| Formula | Symmetry | Case | Theory | Zero-phonon line energy E<sub>ZPL</sub> for capture of an electron by the defect with charge 0 [eV] | d<sub>FC</sub> (electron capture, initial charge state 0) [eV] | Average phonon energy for electron capture in charge state 0 [meV] | Lower bound on the electron–phonon coupling strength (Huang–Rhys S) for electron capture at defect charge 0 | Classical barrier for nonradiative electron capture in the 0 charge state [eV] | Emission peak energy for radiative electron capture in charge state 0 [eV] |
|---|---|---|---|---|---|---|---|---|---|
| 8H-SiC | P6<sub>3</sub>mc, hexagonal | B<sub>C</sub>, Wyck. 2b, frac. coords. 1/3 2/3 0.22 | r2SCAN with HSE06 band edges | 1.76 | 0.33 | 93 | 3.5 | 1.55 | 1.43 |